DFT results

wollastonite-type calcium metagermanate, substitutional Si impurity at the Ge site (Si_Ge) (site 2 of 3), sublattice concentration 1/6 / r²SCAN+D3(BJ)-ATM / substitutional energy -3.8 eV
Pt3In4 (R-3m), substitutional Ga impurity at the In site (Ga_In) (7-fold site), sublattice concentration 1/16 / PET-OMAD-S (machine-learned potential) / substitutional energy -0.2 eV